compound	symmetry	system	functional	calculated band gap [eV]	lab value
orthorhombic Na2ZnGeO4(110) surface	C2221, No. 20	10.9-Å-thick slab	PBEsol+D3	2.7	-
orthorhombic cadmium thiogallate	Ama2, No. 40	-	PBE0	2.8	CdGa2S4 (defect chalcopyrite, I-4): band gap = 3.44 eV (298 K)